Formula & Symmetry & Case & Functional & Remark & Net spin moment of the cell [μB] & Largest spin moment on one atom [μB] \\
\hline
AgMnInTe3 & P1 & V_Ag⁰ center, cell size N_atoms = 36 & r²SCAN+rVV10 & doubtful & 0.118 & 4.485 \\